Computed values

Q: What does DFT (r2SCAN) give for a neutral Rh-on-Au antisite in SrRhAuGa2 in P4/nmm (30-atom cell)?
A: The mean outward displacement of first-shell atoms from the defect site is -0.125 Å and the largest host-atom relaxation distance is 0.128 Å.

Q: What does DFT (r2SCAN) give for a neutral Cr vacancy in Ba2CaCr2O6 in I4/mmm (44-atom cell)?
A: The mean outward displacement of first-shell atoms from the defect site is 0.336 Å and the largest host-atom relaxation distance is 0.403 Å.

Task: estimate the DFT (r2SCAN) result for a neutral Y antisite on the In site (12-fold site) in YFeIn5 in P4/mmm, #123 (28-site supercell).
Answer: mean outward displacement of first-shell atoms from the defect site 0.015 Å and largest host-atom relaxation distance 0.139 Å

Task: estimate the DFT (r2SCAN) result for a neutral Ta vacancy (site 1 of 3) in Ta3Nb3AsP5 in Cm (36-atom cell).
Answer: mean outward displacement of first-shell atoms from the defect site -0.042 Å and largest host-atom relaxation distance 0.088 Å

Task: estimate the r²SCAN+D3(BJ) result for a neutral S vacancy (site 3 of 5) in Hf2SnS5Te in P3m1, #156 (36-site supercell).
Answer: mean outward displacement of first-shell atoms from the defect site 0.024 Å and largest host-atom relaxation distance 0.043 Å

Task: estimate the hybrid DFT (HSE06) result for a neutral F vacancy (next to 2 Mn) in MgMn2P2O8F2 in P1, #1 (30-site supercell).
Answer: mean outward displacement of first-shell atoms from the defect site 0.141 Å and largest host-atom relaxation distance 0.242 Å

Q: What does DFT (PBEsol) give for a neutral K vacancy in KTlTe5 in Cm, #8 (28-site supercell)?
A: The mean outward displacement of first-shell atoms from the defect site is -0.057 Å and the largest host-atom relaxation distance is 0.144 Å.

Q: What does DFT (r2SCAN) give for a neutral Pt antisite on the Pd site (site 1 of 2) in CrPtPd6 in P4/mmm, #123 (32-site supercell)?
A: The mean outward displacement of first-shell atoms from the defect site is -0.002 Å and the largest host-atom relaxation distance is 0.015 Å.

Task: estimate the DFT (r2SCAN) result for a neutral W vacancy (site 1 of 3) in W5Mo3 in P4/mmm, #123 (32-site supercell).
Answer: mean outward displacement of first-shell atoms from the defect site -0.015 Å and largest host-atom relaxation distance 0.039 Å

Task: estimate the DFT (r2SCAN) result for a neutral Pt vacancy in VPtGa in Cmcm (24-atom cell).
Answer: mean outward displacement of first-shell atoms from the defect site -0.040 Å and largest host-atom relaxation distance 0.208 Å

Q: What does DFT (r2SCAN) give for a neutral Ti antisite on the W site in TiWP2 in P-3m1, #164 (36-site supercell)?
A: The mean outward displacement of first-shell atoms from the defect site is -0.005 Å and the largest host-atom relaxation distance is 0.061 Å.

Task: estimate the DFT (r2SCAN) result for a neutral Al-on-W antisite (next to 12 Al) in TiW2Al5 in P4/mmm (32-atom cell).
Answer: mean outward displacement of first-shell atoms from the defect site -0.008 Å and largest host-atom relaxation distance 0.034 Å

Q: What does DFT (r2SCAN) give for a neutral Zr vacancy (site 1 of 5) in HfZr12Al3 in P4/mmm, #123 (32-site supercell)?
A: The mean outward displacement of first-shell atoms from the defect site is -0.029 Å and the largest host-atom relaxation distance is 0.086 Å.

Q: What does DFT (r2SCAN) give for a neutral Ba vacancy in BaAuZn2Ge in I4mm, #107 (25-site supercell)?
A: The mean outward displacement of first-shell atoms from the defect site is -0.041 Å and the largest host-atom relaxation distance is 0.157 Å.

Task: estimate the DFT (r2SCAN) result for a neutral I vacancy in BaSn2F5I in Pmma, #51 (36-site supercell).
Answer: mean outward displacement of first-shell atoms from the defect site -0.004 Å and largest host-atom relaxation distance 0.052 Å

Task: estimate the DFT (r2SCAN) result for a neutral Ag vacancy in AgZnIn in P3m1, #156 (27-site supercell).
Answer: mean outward displacement of first-shell atoms from the defect site -0.100 Å and largest host-atom relaxation distance 0.362 Å